{"compound": "Sn3GeO8", "space_group": "R-3", "system": "neutral missing tin atom, 24 atoms per supercell", "method": "r2SCAN", "net spin magnetic moment per cell [μ_B]": 4, "maximum local spin moment [μ_B]": 0.632}